First-principles data

r2SCAN predicts that Cu2As2O7 [C2/c] (at 300 K) has a lattice thermal conductivity (kL) of 2.4 W/(m K), an isotopically pure κph of 2.4 W/(m K), a lattice thermal conductivity at a grain size of 100 nm of 2.0 W/(m K), a lattice heat diffusivity of 0.99 mm²/s and a specific-heat-weighted anharmonic phonon linewidth in percent of frequency of 4.0.